{"compound": "SnInNi", "space_group": "I4/mmm", "method": "r2SCAN+rVV10", "average DOS within approximately ±0.2 eV of the Fermi level [states/eV per atom]": 0.345}
{"compound": "ZrSc3O", "space_group": "Pm-3m", "system": "constrained to the Y3ZrO lattice", "method": "HSE12", "average DOS within approximately ±0.2 eV of the Fermi level [states/eV per atom]": 0.914}
{"compound": "In2Y2S", "space_group": "R-3m", "system": "under biaxial strain of -1% in the (0001) plane", "method": "DFT-r2SCAN", "average DOS within approximately ±0.2 eV of the Fermi level [states/eV per atom]": 0.569, "energy relative to the unstrained structure [meV/atom]": 1.419, "mean biaxial stress (tension positive) [GPa]": -0.893}
{"compound": "Sc2O", "space_group": "P4/nmm", "method": "DFT-HSE06", "average DOS within approximately ±0.2 eV of the Fermi level [states/eV per atom]": 0.548}
{"compound": "Ta2WSiC4", "space_group": "P3m1", "system": "+1.6% biaxial strain in the (0001) plane, other dimensions held", "method": "DFT (LDA)", "average DOS within approximately ±0.2 eV of the Fermi level [states/eV per atom]": 0.508, "energy relative to the unstrained structure [meV/atom]": 9.363, "mean biaxial stress (tension positive) [GPa]": 7.260}
{"compound": "TaZr", "space_group": "P4/nmm", "method": "DFT (LDA)", "average DOS within approximately ±0.2 eV of the Fermi level [states/eV per atom]": 1.335, "⟨v_F⟩ [10⁵ m/s]": 3.887}
{"compound": "AlPtGe", "space_group": "F-43m", "method": "PBEsol+SOC", "average DOS within approximately ±0.2 eV of the Fermi level [states/eV per atom]": 0.323, "⟨v_F⟩ [10⁵ m/s]": 8.627}
{"compound": "Ge", "space_group": "I4/mmm", "method": "DFT-PBEsol", "average DOS within approximately ±0.2 eV of the Fermi level [states/eV per atom]": 0.461, "⟨v_F⟩ [10⁵ m/s]": 15.93}